Calculations on YScCO [R-3m, No. 166] with r²SCAN yield an energy of formation of -2.06 eV/atom.